DFT results

Within r2SCAN, InZnNd [P6_3/mmc, no. 194] is found to have a plasma frequency of 3.20 eV, a rms Fermi velocity of 4.29 ×10⁵ m/s, a resistivity times mean free path of 25.7 ×10⁻¹⁶ Ω m², a lowest plasma frequency of 2.00 eV, a highest plasma frequency of 3.66 eV and a resistivity times mean free path along best axis of 21.2 ×10⁻¹⁶ Ω m².

Within r2SCAN, Cu2Pd7Ba3 [R-3m, no. 166] is found to have an interband ε2 (0.5 eV) of 18, an interband ε2 (0.75 eV) of 12, an interband ε2 (1 eV) of 18, an interband ε2 (1.25 eV) of 22, an interband ε2 (1.5 eV) of 32 and an interband ε2 (2 eV) of 22.

MoTi3Bi6O18 [P1, no. 1] was studied in r2SCAN, where its electron density of states mass equals 4.8 m_e, its effective density of conduction states at 300 K equals 2.6e+20 per cm³, its distance to the next conduction band equals 0.19 eV, its hole mass equals 6.4 m_e, its hole density of states mass equals 8.5 m_e and its effective density of valence states at 300 K equals 6.3e+20 per cm³.

Within r2SCAN, YLi2SbS4 [Imma, no. 74] is found to have a computed least direct gap with spin-orbit coupling of 2.11 eV.